We ran r2SCAN+SOC on Ir3V2Mg [P4/mmm, #123] and found that its V orbital moment for magnetization along the c axis is 0.057 Bohr magnetons and its orbital moment μ_L of V for spins parallel to the a axis is 0.018 Bohr magnetons.